| compound | system | theory | remark | energy of the final state relative to the neutral dangling bond alone and HCl in the gas [eV] |
|---|---|---|---|---|
| Si dangling bond backed by two O and one Si near the SiO2/Si(111) interface | 1.4 Å into the amorphous SiO2 from interface 1, total charge 0, reaction: Si• + HCl → Si-Cl + H | LC-ωPBE | one path at one site in one model; the released atom ends up bonded, not free; an end point may not be fully relaxed; not checked against measurements | -0.77 |
| near-interface Ge dangling bond (back bonds: 2 Ge, 1 O) in SiO2 on Ge(001) | 0.6 Å into the Ge from interface 1, total charge 0, reaction: Ge• + HCl → Ge-Cl + H | RPBE | one path at one site in one model; the released atom ends up bonded, not free; an end point may not be fully relaxed; may include a change elsewhere in the stack; not checked against measurements | 2.09 |